DFT results

## Al2SiO5 in the amorphous state, reaction Al-O + H2O → Al-OH + H-O of one molecule with one Al-O bond, single representative site, initially r(Al–O) = 1.81 Å, 4 O on the attacked Al, 3 Al on the leaving O, angles to the bond 110°/115°, transition state
r2SCAN+rVV10 results
remark: a learned potential made the glass; other bonds change too; the attacked bond doesn't fully break
imaginary wavenumber ν̃‡ with the spectator glass atoms fixed: 26 1/cm
Al–O distance (attacked atom to leaving atom): 2.04 Å
d(Al–O) between the attacked atom and the O from the molecule: 2.02 Å
distance between the attacking molecule's oxygen and the transferring hydrogen: 1.42 Å
distance between the leaving-group oxygen and the transferring hydrogen: 1.08 Å

## a-SiCN:H with 39 at.% H (modeled as Si36N22C28H54), reaction Si-N + H2 → Si-H + H-N of one molecule with one Si-N bond, at one 1.77 Å bond picked as typical, with the attacked Si bonded to 1 N and 3 C, and the leaving N to 3 Si at angles of 113° and 119° to the bond, at the transition state
r2SCAN+rVV10 results
remark: the glass is a bond-switching model; the highest of 2 saddles
imaginary wavenumber ν̃‡ with the spectator glass atoms fixed: 1065 1/cm
Si–N distance (attacked atom to leaving atom): 1.97 Å
Si···H separation of the attacked centre and the guest molecule's attacking atom: 1.78 Å
H–H separation between the attacking and transferring atoms of the molecule: 1.23 Å
distance between the leaving-group nitrogen and the transferring hydrogen: 1.16 Å

## amorphous phosphosilicate with a 1:8 phosphorus-to-silicon atom ratio (represented by Si32P4O74), reaction Si-O + NH3 → Si-NH2 + H-O of one molecule with one Si-O bond, at the saddle point for breaking a typical 1.6 Å bond between the Si under attack (4 O neighbors) and the leaving O (2 Si neighbors, bond angle 161°)
r2SCAN+rVV10 results
remark: the glass is a bond-switching model; the attacked bond doesn't fully break
imaginary wavenumber ν̃‡ with the spectator glass atoms fixed: 263 1/cm
Si–O distance (attacked atom to leaving atom): 2.68 Å
d(Si–N) between the attacked atom and the N from the molecule: 1.80 Å
distance between the attacking molecule's nitrogen and the transferring hydrogen: 1.13 Å
distance between the leaving-group oxygen and the transferring hydrogen: 1.40 Å

## H-free amorphous silicon oxycarbide with 9 at.% C (Si42C10O64 model), reaction Si-C + H2O → Si-OH + H-C of one molecule with one Si-C bond, at one 2.05 Å bond picked for a low transition state, with the attacked Si bonded to 2 O and 2 C, and the leaving C to 4 Si at angles of 100°, 101° and 113° to the bond, at the transition state
r2SCAN+rVV10 results
remark: the glass is a bond-switching model
imaginary wavenumber ν̃‡ with the spectator glass atoms fixed: 215 1/cm
Si–C distance (attacked atom to leaving atom): 3.03 Å
d(Si–O) between the attacked atom and the O from the molecule: 1.81 Å
distance between the attacking molecule's oxygen and the transferring hydrogen: 1.00 Å
distance between the leaving-group carbon and the transferring hydrogen: 1.94 Å

## BPSG with an atomic ratio B:P:Si = 3:2:14 (modeled as Si28B6P4O75), reaction P-O + H2O → P-OH + H-O of one molecule with one P-O bond, at the top of the reaction barrier for one typical bond of 1.56 Å, first shell of 4 O around the attacked P and 1 P + 1 Si around the departing O, whose bond angle is 151°
r2SCAN+rVV10 results
remark: the glass is a bond-switching model; other bonds change too; the highest of 2 saddles; the H passes by way of another atom; a higher saddle may lie on the way
imaginary wavenumber ν̃‡ with the spectator glass atoms fixed: 700 1/cm
P–O distance (attacked atom to leaving atom): 1.59 Å
d(P–O) between the attacked atom and the O from the molecule: 2.11 Å
distance between the attacking molecule's oxygen and the transferring hydrogen: 1.37 Å
distance between the leaving-group oxygen and the transferring hydrogen: 3.22 Å

## Si4O5N2 in the amorphous state, reaction Si-N + H2O → Si-OH + H-N of one molecule with one Si-N bond, at one 1.73 Å bond picked as typical, with the attacked Si bonded to 2 O and 2 N, and the leaving N to 3 Si at angles of 107° and 129° to the bond, at the transition state
r2SCAN+rVV10 results
remark: a learned potential made the glass; the attacked bond doesn't fully break
imaginary wavenumber ν̃‡ with the spectator glass atoms fixed: 1095 1/cm
Si–N distance (attacked atom to leaving atom): 1.88 Å
d(Si–O) between the attacked atom and the O from the molecule: 1.83 Å
distance between the attacking molecule's oxygen and the transferring hydrogen: 1.33 Å
distance between the leaving-group nitrogen and the transferring hydrogen: 1.21 Å

## amorphous SiOₓ with x = 1.75 (modelled as Si40O70), reaction Si-Si + H2O → Si-OH + H-Si of one molecule with one Si-Si bond, at one 2.29 Å bond picked for a low transition state and as typical, with the attacked Si bonded to 3 O and 1 Si, and the leaving Si to 3 O and 1 Si at angles of 100°, 109° and 120° to the bond, at the transition state
r2SCAN+rVV10 results
remark: the glass is a bond-switching model; other bonds change too
imaginary wavenumber ν̃‡ with the spectator glass atoms fixed: 1087 1/cm
separation between the attacked Si and the departing Si: 2.56 Å
d(Si–O) between the attacked atom and the O from the molecule: 1.93 Å
distance between the attacking molecule's oxygen and the transferring hydrogen: 1.28 Å
distance between the leaving-group silicon and the transferring hydrogen: 1.75 Å

## amorphous porous organosilicate (SiCOH) with a 2:3 molar ratio of methyl groups to silicon (Si27C18O45H54 structural model), reaction Si-O + NH3 → Si-NH2 + H-O of one molecule with one Si-O bond, at the TS for a typical Si–O bond with length 1.62 Å and Si–O–Si angle 141°, attacked Si having 3 O and 1 C neighbors, leaving O having 2 Si
r2SCAN+rVV10 results
remark: the glass is a bond-switching model
imaginary wavenumber ν̃‡ with the spectator glass atoms fixed: 468 1/cm
Si–O distance (attacked atom to leaving atom): 2.25 Å
d(Si–N) between the attacked atom and the N from the molecule: 1.85 Å
distance between the attacking molecule's nitrogen and the transferring hydrogen: 1.17 Å
distance between the leaving-group oxygen and the transferring hydrogen: 1.31 Å

## amorphous SiBCN with 8% H (modelled as Si28B24N54C8H10), reaction Si-C + NH3 → Si-NH2 + H-C of one molecule with one Si-C bond, at one 1.82 Å bond picked as typical, with the attacked Si bonded to 3 N and 1 C, and the leaving C to 2 B and 2 Si at angles of 104°, 111° and 119° to the bond, at the transition state
r2SCAN+rVV10 results
remark: the glass is a bond-switching model; other bonds change too
imaginary wavenumber ν̃‡ with the spectator glass atoms fixed: 791 1/cm
Si–C distance (attacked atom to leaving atom): 2.03 Å
d(Si–N) between the attacked atom and the N from the molecule: 2.03 Å
distance between the attacking molecule's nitrogen and the transferring hydrogen: 1.24 Å
distance between the leaving-group carbon and the transferring hydrogen: 1.27 Å

## a-SiO_x with x = 1.5 (simulation cell: Si44O66), reaction Si-Si + HF → Si-F + H-Si of one molecule with one Si-Si bond, at one 2.37 Å bond picked for a low product, with the attacked Si bonded to 3 O and 1 Si, and the leaving Si to 2 O and 2 Si at angles of 99°, 109° and 117° to the bond, at the transition state
r2SCAN+rVV10 results
remark: the glass is a bond-switching model; other bonds change too
imaginary wavenumber ν̃‡ with the spectator glass atoms fixed: 888 1/cm
separation between the attacked Si and the departing Si: 2.67 Å
d(Si–F) between the attacked atom and the F from the molecule: 2.01 Å
distance between the attacking molecule's fluorine and the transferring hydrogen: 1.20 Å
distance between the leaving-group silicon and the transferring hydrogen: 1.77 Å

## hydrogenated amorphous SiC with 42 atomic percent hydrogen (simulated as Si40C44H60), reaction Si-Si + H2O → Si-OH + H-Si of one molecule with one Si-Si bond, at one 2.31 Å bond picked as typical, with the attacked Si bonded to 1 H, 2 C and 1 Si, and the leaving Si to 2 C and 2 Si at angles of 103°, 113° and 114° to the bond, at the transition state
r2SCAN+rVV10 results
remark: the glass is a bond-switching model; other bonds change too
imaginary wavenumber ν̃‡ with the spectator glass atoms fixed: 1162 1/cm
separation between the attacked Si and the departing Si: 2.61 Å
d(Si–O) between the attacked atom and the O from the molecule: 1.93 Å
distance between the attacking molecule's oxygen and the transferring hydrogen: 1.36 Å
distance between the leaving-group silicon and the transferring hydrogen: 1.78 Å

## amorphous hydrogenated carbon (a-C:H) containing 36 at.% hydrogen (C96H54 model), reaction C=C + HF → C(F)-CH of one molecule with one C=C bond, at one 1.32 Å bond picked as typical, with the attacked C bonded to 3 C, and the double bond's other C to 3 C at angles of 116° and 126° to the bond, at the transition state
r2SCAN+rVV10 results
remark: the glass is a bond-switching model
imaginary wavenumber ν̃‡ with the spectator glass atoms fixed: 703 1/cm
distance from the attacked C to the double bond's other C: 1.42 Å
d(C–F) between the attacked atom and the F from the molecule: 2.19 Å
distance between the attacking molecule's fluorine and the transferring hydrogen: 1.53 Å
distance from the double bond's other C to the transferred H: 1.14 Å